- 2H-AlN: r²SCAN (remark: signs depend on the cell's orientation) electrooptic constant r33 2.39 pm/V, electrooptic constant r13 -0.77 pm/V, electrooptic constant r51 -0.53 pm/V
- Y2WO6 (space group P2_12_12_1, orthorhombic): r²SCAN (remark: signs depend on the cell's orientation) electrooptic constant r52 0.23 pm/V, electrooptic constant r41 0.15 pm/V, electrooptic constant r63 0.13 pm/V
- Rb2Ga2P2S9 (space group Pmn2_1, orthorhombic): r2SCAN and r2SCAN+rVV10 (remark: signs depend on the cell's orientation) electrooptic constant r51 2.22 pm/V, electrooptic constant r33 -2.05 pm/V, electrooptic constant r13 1.81 pm/V, electrooptic constant r42 -1.07 pm/V, electrooptic constant r23 -0.24 pm/V
- La4O4SeS2 (space group Amm2, orthorhombic): r²SCAN (remark: signs depend on the cell's orientation) electrooptic constant r13 2.48 pm/V, electrooptic constant r33 1.76 pm/V, electrooptic constant r51 0.98 pm/V, electrooptic constant r23 -0.17 pm/V, electrooptic constant r42 -0.04 pm/V
- CdZn2S3 (space group Cc, monoclinic): r²SCAN (remark: signs depend on the cell's orientation) electrooptic constant r42 1.33 pm/V, electrooptic constant r51 1.32 pm/V, electrooptic constant r53 -0.06 pm/V, electrooptic constant r31 0.01 pm/V
- LaV3O9 (space group C222_1, orthorhombic): r²SCAN (remark: signs depend on the cell's orientation) electrooptic constant r41 2.46 pm/V, electrooptic constant r52 2.20 pm/V, electrooptic constant r63 1.88 pm/V
- YBi(PO4)2 (space group I-4m2, tetragonal): r²SCAN (remark: signs depend on the cell's orientation) electrooptic constant r13 2.74 pm/V, electrooptic constant r51 0.22 pm/V
- CaPdSeO6 (space group P312): r²SCAN (remark: signs depend on the cell's orientation) electrooptic constant r22 -1.86 pm/V, electrooptic constant r41 -0.13 pm/V